{"compound": "N-adsorbed Ge(100) (θ = 12.5 N/nm², clean starting surface: p(2×2), buckled dimers)", "system": "1.28 nm² supercell", "method": "r²SCAN+rVV10", "remark": "a rebuilt layer, which a real surface needn't reach; this method missed its lab check on level shifts", "shift of the vacuum level from the unmodified surface, relative to the potential deep in the slab [eV]": 0.05}
{"compound": "initially bare rutile SnO2(110), after adsorbing 4.7 H per nm²", "system": "1.29 nm² cell", "method": "RPBE//r²SCAN+rVV10", "remark": "a rebuilt layer, which a real surface needn't reach; electrons probably enter the slab's conduction band, so it's sensitive to the cell and method; sensitive to the slab's thickness", "shift of the vacuum level from the unmodified surface, relative to the potential deep in the slab [eV]": -2.04}
{"compound": "a rearranged form of α-cristobalite SiO2(101) with NH2, after replacing 0.6 NH2 per nm² by F", "system": "1.63 nm² cell", "method": "r²SCAN+rVV10", "remark": "the surface is metastable, as it has a lower form", "shift of the vacuum level from the unmodified surface, relative to the potential deep in the slab [eV]": 0.26}
{"compound": "GaAs (110) surface, bare before adsorption, with 0.7 × 10¹⁴ O atoms/cm² adsorbed", "system": "1.35 nm² supercell", "method": "rev-vdW-DF2//r²SCAN+rVV10", "remark": "a rebuilt layer, which a real surface needn't reach; r2SCAN+rVV10 missed its lab check on level shifts", "shift of the vacuum level from the unmodified surface, relative to the potential deep in the slab [eV]": -0.03}
{"compound": "β-Si3N4(0001) with 6.0 OH and 6.0 NH per nm², after adsorbing 1.3 HF per nm²", "system": "1.50 nm² cell", "method": "r²SCAN+rVV10", "remark": "a rebuilt layer, which a real surface needn't reach; the starting surface has a lower form", "shift of the vacuum level from the unmodified surface, relative to the potential deep in the slab [eV]": -1.12}
{"compound": "MgO(111) pre-hydroxylated to 13.1 bridging OH per nm², with 8.7 HCl per nm² subsequently adsorbed", "system": "0.92 nm² supercell", "method": "r²SCAN+rVV10", "remark": "a rebuilt layer, which a real surface needn't reach", "shift of the vacuum level from the unmodified surface, relative to the potential deep in the slab [eV]": 4.11}
{"compound": "hexagonal La₂O₃(0001), initially bare, with 1.7 O per nm² each replaced by 2 Br", "system": "1.20 nm² supercell", "method": "HSE06//r²SCAN+rVV10", "shift of the vacuum level from the unmodified surface, relative to the potential deep in the slab [eV]": 1.40}
{"compound": "reconstructed rutile TiO₂(110) after fluorination, with terminal and bridging F and 3.5 O nm⁻² each replaced by 2 F", "system": "1.15 nm² supercell", "method": "r²SCAN+rVV10", "remark": "a rebuilt layer, which a real surface needn't reach; sensitive to the slab's thickness", "shift of the vacuum level from the unmodified surface, relative to the potential deep in the slab [eV]": -0.11}
{"compound": "bare 2×1-reconstructed diamond(100), dimers symmetric, following chlorine adsorption to 19.8 × 10¹⁴ cm⁻²", "system": "1.01 nm² supercell", "method": "r²SCAN+rVV10", "remark": "a rebuilt layer, which a real surface needn't reach; r2SCAN+rVV10's magnetism here may be an artefact; this method missed its lab check on level shifts", "shift of the vacuum level from the unmodified surface, relative to the potential deep in the slab [eV]": 0.25}
{"compound": "initially pristine α-Al₂O₃(1-102) after substitution of 2 F for each of 8.2 O atoms per nm²", "system": "1.22 nm² supercell", "method": "rev-vdW-DF2//r²SCAN+rVV10", "remark": "a rebuilt layer, which a real surface needn't reach", "shift of the vacuum level from the unmodified surface, relative to the potential deep in the slab [eV]": 2.06}
{"compound": "3/4-ML F-covered GaN(0001) (ML = one F per top Ga) after uptake of 5.7 HF per nm²", "system": "1.05 nm² supercell", "method": "rev-vdW-DF2//r²SCAN+rVV10", "remark": "a rebuilt layer, which a real surface needn't reach; the polar slab has an unscreened field", "shift of the vacuum level from the unmodified surface, relative to the potential deep in the slab [eV]": -0.57}
{"compound": "OH/H-terminated AlN(10-10) (OH on every top Al, H on every top N) with 8.6 HCl nm⁻² adsorbed", "system": "0.93 nm² supercell", "method": "HSE06//r²SCAN+rVV10", "remark": "a rebuilt layer, which a real surface needn't reach; the starting surface has a lower form", "shift of the vacuum level from the unmodified surface, relative to the potential deep in the slab [eV]": 0.66}
{"compound": "4H-SiC(000-1) with one H per top C atom, after an uptake of 6.1 O nm⁻²", "system": "0.98 nm² supercell", "method": "RPBE//r²SCAN+rVV10", "remark": "a rebuilt layer, which a real surface needn't reach; on the hexagonally stacked one of this polytype's two terraces; r2SCAN+rVV10 missed its lab check on level shifts; this coverage is unstable against its neighbours, or a lower structure was missed", "shift of the vacuum level from the unmodified surface, relative to the potential deep in the slab [eV]": 0.20}
{"compound": "3.7 HCl/nm² adsorbed on hydroxylated monoclinic ZrO₂(001) with an initial bridging-OH coverage of 7.5 nm⁻²", "system": "1.07 nm² supercell", "method": "rev-vdW-DF2//r²SCAN+rVV10", "shift of the vacuum level from the unmodified surface, relative to the potential deep in the slab [eV]": 1.22}
{"compound": "SrO-terminated tetragonal SrTiO₃(001), initially clean, with 9.9 HBr nm⁻² adsorbed", "system": "1.21 nm² supercell", "method": "r²SCAN+rVV10", "remark": "a lower structure may exist; a rebuilt layer, which a real surface needn't reach", "shift of the vacuum level from the unmodified surface, relative to the potential deep in the slab [eV]": 4.48}